Computed values

* CuLuSi (11-20) surface [P6_3/mmc], film 6.1 angstroms in thickness: N12 calculated band gap 0.0 eV
* Ti2CSb [P6_3/mmc]: GGA-PBEsol (remark: without LO-TO splitting) highest zone-center phonon 612 cm-1
* ordered Cd0.8Hg0.2Se0.2Te0.8 [Cm]: r²SCAN+SOC hole mass (harmonic mean over directions) 0.115 m_e
* ordered Hf0.875Ti0.125C [C2/m]: PET-MAD-S 1.6 (machine-learned potential) shear modulus (Hill average) 176.6 GPa, Young's modulus (Hill average) 418.8 GPa, Poisson's ratio (Hill average) 0.186
* InAgYCa [F-43m], Pb(In) center, 1 of 8 replaced: r²SCAN-L density of states within about 0.4 eV of the Fermi level 0.499 states/eV per atom
* ordered Hf0.5Zr0.5STe [Cm], free-standing 2D crystal, layer count 1: HISS ionization potential 5.6 eV
* Co4Ni8Cu [C2/m]: r²SCAN+rVV10 (remark: doubtful: it includes the strain energy of another functional's geometry) formation energy 0.0 eV/atom
* GaGe2Sb (110) surface [I-42d], film 10.4 angstroms in thickness: LDA calculated band gap 0.0 eV